First-principles data

At the optB88-vdW on rev-vdW-DF2 geometries level, an ordered monolayer of the amine C12H27N (R-NH2 → RNH2*, R = dodecyl) on clean Co(0001) single-crystal surface (coverage 5.44 molecules nm⁻², 2 per surface cell) (remark: not checked against measurements; uncertain by about 0.2 μB) shows a ΔM_spin of the FM slab upon adsorption of -0.2 μB per molecule.